* a-In–Ga–Zn–O with cation ratio In:Ga:Zn = 2:1:1, O atom (bonded to 1 In, 2 Ga and 1 Zn; 3.85 Å from the defect) at interstitial H (charge -1; as H on metal; nearest metals In at 1.8 Å, Ga at 1.9 Å, Ga at 2.7 Å, Ga at 3.2 Å and In at 3.2 Å): r2SCAN meta-GGA (remark: such values missed their lab check; a learned potential made the glass; the structure isn't a minimum in HSE06; usually not the lowest form at this charge; includes a lasting rearrangement of the glass) NQCC C_Q for ¹⁷O 3.51 MHz, EFG tensor asymmetry 0.76
* near-interface Si vacancy in SiO₂/Si₀.₇₅Ge₀.₂₅(001) with the Si₀.₇₅Ge₀.₂₅ strained to match Si, 3.5 Å into the Si0.75Ge0.25 from interface 1, at a site bonded to 1 Ge + 3 Si: HSE06 hybrid DFT (remark: one site in one model; the defect moves or rebonds away from this site) total spin magnetization in charge state +2 0.00 Bohr magnetons, shortest distance between Si atoms on opposite sides of the vacancy, charge state +2 2.37 angstrom
* IGZO (#10), V_O center, Ga and Zn ordered in rows, charge +1, spin 1/2, on the O site with 3 In and 1 Zn at a mean 2.12 Å, about Cs symmetry, nucleus: Zn with 4 O at 1.92 to 2.15 Å, 3.78 Å from the atom with the most spin: HSE06 hybrid DFT (remark: this charge is never the stable one; the isotropic part lacks core polarization) ⁶⁷Zn Fermi contact parameter a 12.6 MHz, ⁶⁷Zn dipolar hyperfine coupling T (A∥ = a_iso + 2T) 2.19 MHz
* the aqueous cleavage of the Si-H bond of SiH3-H by OH⁻ with N(CH3)4⁺, 3 further explicit waters, etchant at 1 mol/L, its parts already together, associative path: r²SCAN-D4/SMD//B3LYP-D4 (remark: this method missed its lab check; no saddle was found, so a constrained structure stands in for it) ΔG‡(TS2) with respect to the separated reactants for Si–H bond scission at 25 °C 46.9 kJ/mol
* antipolar orthorhombic (Pbca) Hf0.5Zr0.5O2 with La on 12.5% of the cation sites and Mo on 6.25% of the cation sites, stress-free, one quasi-random Hf13Zr13La4Mo2O64 cell: r²SCAN+rVV10 (remark: not checked against measurements) energy relative to the polar orthorhombic Pca2_1 phase 4.4 meV per formula unit
* amorphous ternary oxide containing indium and gallium in a mole ratio of 1 to 5, O atom (bonded to 3 Ga at 1.82 to 1.94 Å), defect-free, quenched sample 4: r2SCAN meta-GGA (remark: such values missed their lab check; a learned potential made the glass) NQCC C_Q for ¹⁷O 4.25 MHz, EFG tensor asymmetry 0.57
* aqueous [ScCl(H2O)5]²⁺, octahedral, singlet: B3LYP-D4/C-PCM with no outer waters largest harmonic vibrational wave number ν̃ 3832 1/cm
* MFM capacitor at V = 0 (film: Pca21 Hf₀.₅Zr₀.₅O₂ (001), both electrodes: Au (110)), 8 cation planes thick, ordered alloy, fcc Au strained to fit the film, abrupt single-domain model, polarization counted from cubic fluorite: r²SCAN+rVV10 (remark: not checked against measurements) lower principal epitaxial strain of the electrode on the film (tensile positive) 4.1 %, highest eigenvalue of the in-plane strain tensor of the electrode matched to the film (tension positive) 6.0 %